{"compound": "monoclinic ordered WTe1.25S0.75", "space_group": "Cm, monoclinic", "method": "DFT (LDA)", "remark": "doubtful: it includes the strain energy of another functional's geometry", "energy of mixing from WS2 and WTe2 in the P63/mmc structure [meV/atom]": 27.48}